According to r²SCAN+U, Li3Mn3CrO8 in C2/m has a number of 3d electrons per manganese atom in filled states of 4.9, an occupied Mn 3d band center relative to the valence band maximum of -4.36 eV, a number of 3d electrons per chromium atom in filled states of 4.1, an occupied Cr 3d band center relative to the valence band maximum of -2.52 eV, a number of 2p electrons per oxygen atom in filled states of 5.1 and an occupied O 2p band center relative to the valence band maximum of -3.89 eV. At the r²SCAN level, Zr₂AgZn₂ in P4/mbm, no. 127 shows a number of 4d electrons per zirconium atom in filled states of 3.4, an occupied Zr 4d band center relative to the Fermi level of -1.47 eV, a number of 4d electrons per silver atom in filled states of 9.7, an occupied Ag 4d band center relative to the Fermi level of -4.96 eV, a number of 3d electrons per zinc atom in filled states of 9.9 and an occupied Zn 3d band center relative to the Fermi level of -7.22 eV.